1. GaAlAsP [I212121]: r2SCAN meta-GGA bulk modulus 81 GPa